First-principles data

Calculations on a Zn atom (bonded to 3 O; 3.07 Å from the defect) at an O vacancy (charge +2; the missing O was bonded to 1 In and 2 Ga; nearest metals In at 2.2 Å, Ga at 3.0 Å, Ga at 3.0 Å, Zn at 3.1 Å and Ga at 3.4 Å) in amorphous 1:1:2 indium-gallium-zinc oxide with r2SCAN (remark: not checked against measurements; a learned potential made the glass; without the cell's charged background, about 0.2 eV higher per unit of positive charge; with the core hole its sign may differ) yield a Zn 1s binding energy shift in the initial-state approximation, relative to the Zn mean in the pristine film of 0.84 eV and a Zn 1s binding energy shift in the initial-state approximation, relative to the same atom without the defect of 0.23 eV.
With r2SCAN, we obtain for a Zn atom (bonded to 4 O; 2.45 Å from the defect) at an O vacancy holding one H (charge +1; as H on metal; the missing O was bonded to 3 Ga and 1 Zn; nearest metals Ga at 2.1 Å, Zn at 2.2 Å, Ga at 2.4 Å, Ga at 2.5 Å and Ga at 3.1 Å) in low-density non-crystalline InGaZnO4 (mass density 5.53 g/cm³) (remark: not checked against measurements; a learned potential made the glass; the structure isn't a minimum in HSE06; without the cell's charged background, about 0.2 eV higher per unit of positive charge; with the core hole its sign may differ) a Zn 1s binding energy shift in the initial-state approximation, relative to the Zn mean in the pristine film of 0.01 eV and a Zn 1s binding energy shift in the initial-state approximation, relative to the same atom without the defect of 0.13 eV.
Calculations on a Zn atom (bonded to 4 O; 3.07 Å from the defect) at interstitial H (charge -1; as H on metal; nearest metals Zn at 1.6 Å, In at 1.9 Å, In at 2.9 Å, Zn at 3.1 Å and In at 3.5 Å) in amorphous InZnO_x (In/Zn = 5/1) with r2SCAN (remark: not checked against measurements; a learned potential made the glass; usually not the lowest form at this charge; without the cell's charged background, about 0.2 eV higher per unit of positive charge; with the core hole its sign may differ) yield a Zn 1s binding energy shift in the initial-state approximation, relative to the Zn mean in the pristine film of 0.05 eV and a Zn 1s binding energy shift in the initial-state approximation, relative to the same atom without the defect of 0.18 eV.
With r2SCAN, we obtain for a Zn atom (bonded to 4 O; to 5 O without the defect; 2.39 Å from the defect) at an O vacancy holding one H (charge -1; as H on metal; the missing O was bonded to 2 In and 2 Zn; nearest metals Zn at 1.8 Å, In at 2.0 Å, In at 2.3 Å, Zn at 2.4 Å and Zn at 3.3 Å) in amorphous InZnO_x (In/Zn = 1/3) (remark: not checked against measurements; a learned potential made the glass; it may ionize in a larger cell; metals trap two of the electrons, and in HSE06 such forms are almost never as stable as charge +1; without the cell's charged background, about 0.2 eV higher per unit of positive charge; with the core hole its sign may differ) a Zn 1s binding energy shift in the initial-state approximation, relative to the Zn mean in the pristine film of 0.19 eV and a Zn 1s binding energy shift in the initial-state approximation, relative to the same atom without the defect of 0.48 eV.
Calculations on a Zn atom (bonded to 4 O; 2.56 Å from the defect) at an O vacancy holding two H (charge +2; as one H on metal and a hydroxyl; the missing O was bonded to 3 In; nearest metals In at 2.1 Å, In at 2.2 Å, In at 2.9 Å, Zn at 3.5 Å and In at 3.6 Å) in amorphous InZnO_x (In/Zn = 1/5) with r2SCAN (remark: not checked against measurements; a learned potential made the glass; without the cell's charged background, about 0.2 eV higher per unit of positive charge; with the core hole its sign may differ) yield a Zn 1s binding energy shift in the initial-state approximation, relative to the Zn mean in the pristine film of -0.05 eV and a Zn 1s binding energy shift in the initial-state approximation, relative to the same atom without the defect of 0.37 eV.
Calculations on a Zn atom (bonded to 5 O; 3.69 Å from the defect) at an O vacancy holding one H (charge -1; as H on metal; the missing O was bonded to 1 In and 3 Zn; nearest metals Zn at 1.8 Å, Zn at 2.1 Å, In at 2.2 Å, Zn at 2.4 Å and Zn at 3.3 Å) in amorphous InZnO_x (In/Zn = 1/1) with r2SCAN (remark: not checked against measurements; a learned potential made the glass; it may ionize in a larger cell; metals trap two of the electrons, and in HSE06 such forms are almost never as stable as charge +1; without the cell's charged background, about 0.2 eV higher per unit of positive charge; with the core hole its sign may differ) yield a Zn 1s binding energy shift in the initial-state approximation, relative to the Zn mean in the pristine film of -0.29 eV and a Zn 1s binding energy shift in the initial-state approximation, relative to the same atom without the defect of 0.09 eV.
With r2SCAN, we obtain for a Zn atom (bonded to 5 O; 3.90 Å from the defect) at an O vacancy (charge 0; the missing O was bonded to 1 In, 1 Ga and 1 Zn; nearest metals Ga at 1.6 Å, Zn at 1.6 Å, In at 2.0 Å, In at 3.5 Å and Ga at 3.6 Å) in amorphous 2:1:2 indium-gallium-zinc oxide (remark: not checked against measurements; a learned potential made the glass; with the core hole its sign may differ) a Zn 1s binding energy shift in the initial-state approximation, relative to the Zn mean in the pristine film of -0.56 eV and a Zn 1s binding energy shift in the initial-state approximation, relative to the same atom without the defect of 0.04 eV.
With r2SCAN, we obtain for a Zn atom (bonded to 4 O; 2.89 Å from the defect) at an O vacancy (charge +2; the missing O was bonded to 4 Zn; nearest metals Zn at 2.1 Å, Zn at 2.3 Å, Zn at 2.3 Å, Zn at 2.4 Å and Zn at 2.9 Å) in amorphous GaZnO_x (Ga/Zn = 1/5) (remark: not checked against measurements; a learned potential made the glass; without the cell's charged background, about 0.2 eV higher per unit of positive charge; with the core hole its sign may differ) a Zn 1s binding energy shift in the initial-state approximation, relative to the Zn mean in the pristine film of 0.50 eV and a Zn 1s binding energy shift in the initial-state approximation, relative to the same atom without the defect of 0.33 eV.
With r2SCAN, we obtain for a Zn atom (bonded to 5 O; 3.06 Å from the defect) at an O vacancy holding one H (charge +1; as H on metal; the missing O was bonded to 2 Ga and 2 Zn; nearest metals Ga at 1.8 Å, Ga at 2.3 Å, Zn at 2.3 Å, Zn at 2.5 Å and Zn at 3.2 Å) in amorphous 1:3:6 indium-gallium-zinc oxide (remark: not checked against measurements; a learned potential made the glass; without the cell's charged background, about 0.2 eV higher per unit of positive charge; with the core hole its sign may differ) a Zn 1s binding energy shift in the initial-state approximation, relative to the Zn mean in the pristine film of -0.31 eV and a Zn 1s binding energy shift in the initial-state approximation, relative to the same atom without the defect of -0.18 eV.
Calculations on a Zn atom (bonded to 4 O; 3.86 Å from the defect) at an O vacancy holding one H (charge -1; as H on metal; the missing O was bonded to 1 In and 3 Zn; nearest metals Ga at 1.5 Å, In at 1.8 Å, Zn at 2.5 Å, Zn at 2.6 Å and Zn at 3.3 Å) in amorphous 1:1:4 indium-gallium-zinc oxide with r2SCAN (remark: not checked against measurements; a learned potential made the glass; metals trap two of the electrons, and in HSE06 such forms are almost never as stable as charge +1; without the cell's charged background, about 0.2 eV higher per unit of positive charge; with the core hole its sign may differ) yield a Zn 1s binding energy shift in the initial-state approximation, relative to the Zn mean in the pristine film of 0.46 eV and a Zn 1s binding energy shift in the initial-state approximation, relative to the same atom without the defect of 0.02 eV.
Calculations on a Zn atom (bonded to 4 O; 3.05 Å from the defect) at interstitial H (charge -1; as H on metal; nearest metals Zn at 1.7 Å, Zn at 1.8 Å, Zn at 2.7 Å, Zn at 3.1 Å and Zn at 3.2 Å) in amorphous 5:1:6 indium-gallium-zinc oxide with r2SCAN (remark: not checked against measurements; a learned potential made the glass; usually not the lowest form at this charge; without the cell's charged background, about 0.2 eV higher per unit of positive charge; with the core hole its sign may differ) yield a Zn 1s binding energy shift in the initial-state approximation, relative to the Zn mean in the pristine film of 0.28 eV and a Zn 1s binding energy shift in the initial-state approximation, relative to the same atom without the defect of 0.07 eV.
With r2SCAN, we obtain for a Zn atom (bonded to 4 O; 3.56 Å from the defect) at an O vacancy holding one H (charge +1; as H on metal; the missing O was bonded to 2 Ga and 1 Zn; nearest metals Ga at 1.7 Å, Zn at 2.9 Å, Ga at 3.0 Å, Zn at 3.4 Å and Zn at 3.4 Å) in amorphous Ga-Zn oxide (Ga:Zn = 1:2) (remark: not checked against measurements; a learned potential made the glass; without the cell's charged background, about 0.2 eV higher per unit of positive charge; with the core hole its sign may differ) a Zn 1s binding energy shift in the initial-state approximation, relative to the Zn mean in the pristine film of 0.22 eV and a Zn 1s binding energy shift in the initial-state approximation, relative to the same atom without the defect of -0.15 eV.
With r2SCAN, we obtain for a Zn atom (bonded to 4 O; 3.68 Å from the defect) at an O vacancy holding two H (charge +2; as one H on metal and a hydroxyl; the missing O was bonded to 4 In; nearest metals In at 2.0 Å, In at 2.3 Å, In at 2.4 Å, In at 2.7 Å and In at 3.6 Å) in amorphous In-Ga-Zn oxide (In:Ga:Zn = 2:1:1) (remark: not checked against measurements; a learned potential made the glass; without the cell's charged background, about 0.2 eV higher per unit of positive charge; with the core hole its sign may differ) a Zn 1s binding energy shift in the initial-state approximation, relative to the Zn mean in the pristine film of 0.30 eV and a Zn 1s binding energy shift in the initial-state approximation, relative to the same atom without the defect of 0.22 eV.
Calculations on a Zn atom (bonded to 4 O; 3.74 Å from the defect) at interstitial H (charge +1; as a hydroxyl; nearest metals Zn at 2.3 Å, In at 2.6 Å, In at 2.7 Å, In at 2.8 Å and In at 2.9 Å) in amorphous 5:1:3 indium-gallium-zinc oxide with r2SCAN (remark: not checked against measurements; a learned potential made the glass; without the cell's charged background, about 0.2 eV higher per unit of positive charge; with the core hole its sign may differ) yield a Zn 1s binding energy shift in the initial-state approximation, relative to the Zn mean in the pristine film of 0.06 eV and a Zn 1s binding energy shift in the initial-state approximation, relative to the same atom without the defect of -0.09 eV.